The (10-10) surface of CdGa2HfO6 (space group P-3m1) (5.9 Å film) was studied in HSE, where its conduction band minimum below the vacuum level equals 3.59 eV.

The (100) surface of CaAgAsO4 (space group I-4) (8.4 Å film) was studied in GGA-PBEsol, where its conduction band minimum below the vacuum level equals 3.89 eV.

A (010) slab of ZnCaAs (space group C2/m, no. 12) (8.4 Å thick) was studied in HSE, where its conduction band minimum below the vacuum level equals 2.53 eV.

Within SCAN+rVV10, a (110) slab of MgNaCsO2 (space group C2/c, no. 15) (10.0 Å thick) is found to have a conduction band minimum below the vacuum level of 0.54 eV.

Within HSE, a (100) slab of Zn2Hg2CdTe5 (space group I-4m2, no. 119) (4.5 Å thick) is found to have a conduction band minimum below the vacuum level of 3.30 eV.

Within GGA-PBEsol, a (010) slab of GaInNAs (space group Cm, no. 8) (9.2 Å thick) is found to have a conduction band minimum below the vacuum level of 4.47 eV.

A 2D slab of BiSbS2I2 (space group Pmn21, no. 31) (2 monolayers) was studied in r2SCAN+D3(BJ), where its conduction band minimum below the vacuum level equals 3.94 eV.

Within rVV10, a 2D slab of In2Po5 (space group C2/m, no. 12) (layer number N = 1) is found to have a conduction band minimum below the vacuum level of 4.25 eV.

A thin film exposing the (010) face of MgSiPAs (~8 Å thick ({110} of the parent tetragonal lattice), outermost As replaced by Sb) was studied in GGA-PBEsol, where its conduction band minimum below the vacuum level equals 4.28 eV.

Se-site Bi (Bi(Se)) (site 2 of 4) in a sheet of Mo2WSe4Te2 (1 out of 12) was studied in MS0 (remark: doubtful), where its conduction band minimum below the vacuum level equals 5.24 eV.

A (010) slab of ZnCd3S3Te (space group Cm, no. 8) (10.3 Å thick) was studied in DFT-LDA, where its conduction band minimum below the vacuum level equals 4.27 eV.

Within WC, the (010) surface of BaMg2S3 (space group Immm) (5.2 Å film) is found to have a conduction band minimum below the vacuum level of 2.30 eV.

A (11-20) slab of iridium trifluoride (IrF3) (space group R-3c, no. 167) (12.4 Å thick) was studied in HISS+SOC, where its conduction band minimum below the vacuum level equals 5.19 eV.

Within GGA-PBEsol, a (11-20) slab of Sr2AsI (space group R-3m, no. 166) (9.1 Å thick) is found to have a conduction band minimum below the vacuum level of 2.39 eV.

Within HSE, the (010) surface of Ca2N2S (space group C2/c) (3.9 Å film) is found to have a conduction band minimum below the vacuum level of 2.25 eV.

A thin film exposing the (001) face of AlBiO3 (thickness t ≈ 10 Å (ordered-cell indices)) was studied in DFT-LDA, where its conduction band minimum below the vacuum level equals 4.25 eV.